First-principles data

According to HSE06, interstitial O in a stack of monoclinic HfO2(010) between TiN(001) electrodes (6.4 Å from the electrode's outer plane at interface 1, in the monoclinic HfO2, 9.4×10¹³ per cm²) (remark: one site in one model; the defect moves or rebonds away from this site; includes another atom's leaving its site) has a defect charge q for the Fermi level at that of the electrode of -2 e, an electron transfer to the electrode from the defect (QTAIM/Bader), number of electrons of -0.99, an O–Hf bond length, the shortest bond of the O atom of 1.98 Å and a qB(O), the net Bader charge of -1.35 e.
According to LAK, interstitial H in a stack of monoclinic ZrO2(010) between TiN(001) electrodes (9.2 Å from the electrode's outer plane at interface 2, in the monoclinic ZrO2, 9.2×10¹³ per cm²) (remark: one site in one model; the defect moves or rebonds away from this site; the charge is unsure) has a defect charge q for the Fermi level at that of the electrode of -1 e.